Computed values

formula; functional; remark; result
Co diffusion in bulk fcc Rh; r2SCAN meta-GGA; this method missed its lab check; "energy of substitutional Co above the most favourable Co configuration there 0.00 eV; ΔE(Co_Rh–V_Rh) vs. the lowest-energy Co configuration there 1.79 eV"
Co diffusion in bulk hcp Ru; DFT (PBEsol); the same calculation in r2SCAN missed its lab check; "energy of substitutional Co above the most favourable Co configuration there 0.00 eV; ΔE(Co_Ru–V_Ru) vs. the lowest-energy Co configuration there 3.02 eV"